First-principles data

crystal & case & method & remark & isotropic hyperfine parameter a for ¹⁷O [MHz] & uniaxial hyperfine constant b of the oxygen-17 nucleus (A∥ = a + 2b) [MHz] & ¹⁷O quadrupole coupling constant [MHz] & Voronoi spin population of the atom [electrons] \\
\hline
rutile titanium(IV) oxide & Rh$_{Ti}$ defect, charge +2, spin 3/2, about C2 symmetry, nucleus: O with 3 Ti at 1.95 to 1.98 Å, 3.53 Å from the atom with the most spin, mean of 4 alike & DD-PBE0 on HSE06 geometries & the ground state is unsure & -0.99 & -0.72 & 1.58 & 0.018 \\